Crystal & System & Method & Remark & Reaction enthalpy for bond cleavage at 298 K [kJ mol⁻¹] \\
\hline
the gas-phase reaction Ti(NMe2)3(acac) → Ti(NMe2)2(acac) + NMe2 & acac: acetylacetonato & ωB97M(2)//PBE0-D3(BJ) & not checked against measurements & 270.4 \\